r2SCAN+U predicts that Sr2MnTeO6 (#14) has a highest spin moment in any atom-centred sphere of 4.19 μB, a mean spin splitting ⟨ΔE_s⟩ of the filled bands (topmost 1 eV) of 0.005 eV and a splitting between spin-up and spin-down bands averaged over the bottom 1 eV of empty states of 0.003 eV. r2SCAN gives YVPd6 (#123) a highest spin moment in any atom-centred sphere of 1.69 μB. r2SCAN predicts that ZrTiSn (#139) has a highest spin moment in any atom-centred sphere of 0.85 μB. r2SCAN gives Mn2ZnIn (#123) a highest spin moment in any atom-centred sphere of 3.88 μB and an E(best non-AM order) − E(best AM order) of -101 meV per magnetic atom. r2SCAN+rVV10 predicts that K3Ba2NpS6 (#12) has a highest spin moment in any atom-centred sphere of 2.39 μB. r2SCAN+U+rVV10 predicts that TlCuPuBr6 (#15) has a highest spin moment in any atom-centred sphere of 4.25 μB. r2SCAN gives PdGaF5 (#71) a highest spin moment in any atom-centred sphere of 1.41 μB. r2SCAN gives Li2LaNpO2Te2 (#99) a highest spin moment in any atom-centred sphere of 3.37 μB.